Simulation summary

LaCuSbO (P4/nmm, tetragonal) by r2SCAN -> Im ε_inter at ħω = 3 eV 11, Im ε_inter at ħω = 5 eV 6.8